optB88-vdW//r2SCAN+rVV10 run on amorphous SiO2 surface bearing 4.1 OH groups per nm², reaction [CH3O3S]* + Mo(CO)6 → [CH3O3S]Mo(CO)5* + CO at a full inhibitor layer of methanesulfonic acid (bound by MeSO3H + OH* → CH3SO3* + H2O; 3.4 per nm²), slab cell with a surface area of 1.45 nm² (remark: not checked against measurements; one patch of a glass that a learned potential made; the slab has a lower form) finished: transition-state energy (relative to the separated reactants) = 0.72 eV, activation barrier (from the adsorbed state) = 1.50 eV, reaction energy (from the separated reactants to the adsorbed products) = 0.26 eV, reaction energy (from the separated reactants to the separated products) = 0.50 eV